Simulation summary

isolated In adatom on W(110) with a 0.5 ML (2×1) overlayer of O occupying threefold hollow sites, adsorption only, no surface reaction by GGA-PBEsol (remark: the same calculation in r2SCAN+rVV10 missed its lab check) => Eb = E_slab + E_atom − E_slab+atom 2.74 eV
single bismuth adatom supported on monolayer SnS₂ in the 1T phase, adsorption only, no surface reaction by HSE06+D3(BJ)//r²SCAN+rVV10 (remark: the same calculation in r2SCAN+rVV10 missed its lab check; the intact adatom is only metastable) => Eb = E_slab + E_atom − E_slab+atom 0.75 eV